Simulation summary

Task: estimate the DFT (LDA) result for the lithium indate(11$\bar{2}$0) surface (space group R$\bar{3}$m, rhombohedral) (film thickness 7.9 Å).
Answer: electron affinity (EA) 4.28 eV